First-principles data

[optB88-vdW//rev-vdW-DF2] TiCl4(ads) on Ti5Si3(0001) with Si/Ti termination (remark: the same calculation in rev-vdW-DF2 missed its lab check on binding energies; the program warned about an electronic state): harmonic free energy of adsorption at 10 Pa and 200 °C = -1.46 eV, harmonic free energy of adsorption at 10 Pa and 300 °C = -1.20 eV, harmonic free energy of adsorption at 10 Pa and 400 °C = -0.94 eV
[harmonic transition-state theory on rev-vdW-DF2] surface reaction SiH2I2_ads → SiH2I_ads + I_ads on single-crystal Mo(110) (remark: this method missed its lab check on barriers; it probably has a faster way to split; no saddle, as the path falls straight to the products; a reactant or product has no intact minimum; further bonds break past the saddle): 300 °C reverse rate constant per site at unit coverages, log10(k/s⁻¹) = -17.3